First-principles data

Compound & Symmetry & Theory & Result \\
\hline
Mg3CdZnS3Se2 & Cm & HSE06 & mean nearest-neighbour (NN) distance of cadmium for a coordination number of 4 2.570 angstrom; mean nearest-neighbour (NN) distance of magnesium for a coordination number of 4 2.507 angstrom \\
Ba3Ag3AlCd2Ge6 & F222 & r²SCAN & mean nearest-neighbour (NN) distance of cadmium for a coordination number of 4 2.783 angstrom \\
monoclinic Ag4CdHgSi2Se2Te6 & Cm, No. 8 & HSE06 & mean nearest-neighbour (NN) distance of cadmium for a coordination number of 4 2.841 angstrom; mean nearest-neighbour (NN) distance of mercury for a coordination number of 4 2.851 angstrom \\
orthorhombic Cs2Zn7CdP2As4 & Fmm2, No. 42 & r²SCAN & mean nearest-neighbour (NN) distance of cadmium for a coordination number of 4 2.672 angstrom \\
monoclinic NaAgZnCdIn2S6 & Pm, No. 6 & PBEsol & mean nearest-neighbour (NN) distance of cadmium for a coordination number of 4 2.519 angstrom; mean nearest-neighbour (NN) distance of zinc for a coordination number of 4 2.348 angstrom \\
triclinic HgZnCdSSe2 & P1, No. 1 & HSE06 & mean nearest-neighbour (NN) distance of cadmium for a coordination number of 4 2.604 angstrom \\
monoclinic CdN6 & C2, No. 5 & r²SCAN & mean nearest-neighbour (NN) distance of cadmium for a coordination number of 4 2.288 angstrom \\
monoclinic Hg8MgCdSe8Te2 & C2, No. 5 & r²SCAN & mean nearest-neighbour (NN) distance of cadmium for a coordination number of 4 2.744 angstrom; mean nearest-neighbour (NN) distance of magnesium for a coordination number of 4 2.681 angstrom \\
triclinic Zn3CdGa2N2O4 & P1, No. 1 & HSE06 & mean nearest-neighbour (NN) distance of cadmium for a coordination number of 4 2.217 angstrom \\
monoclinic CdC2N2S2 & C2/c, No. 15 & r²SCAN & mean nearest-neighbour (NN) distance of cadmium for a coordination number of 4 2.415 angstrom \\
triclinic MgCdZn4S2Se4 & P1, No. 1 & HSE06 & mean nearest-neighbour (NN) distance of cadmium for a coordination number of 4 2.609 angstrom \\
monoclinic Mg3ZnCd2Se3Te3 & Cm, No. 8 & PBEsol & mean nearest-neighbour (NN) distance of cadmium for a coordination number of 4 2.740 angstrom; mean nearest-neighbour (NN) distance of zinc for a coordination number of 4 2.569 angstrom \\